Computed values

* hexagonal SrLiBi in P-6m2, No. 187: HSE atomic volume 30 Å³ per atom
* NaCu2PSe2S2 in Fmm2: LDA atomic volume 20 Å³ per atom
* monoclinic Sc3HfTi2P6 in C2/m, No. 12: r²SCAN atomic volume 17 Å³ per atom
* rhombohedral Si3GeO8 in R-3, No. 148: GGA-PBEsol atomic volume 8 Å³ per atom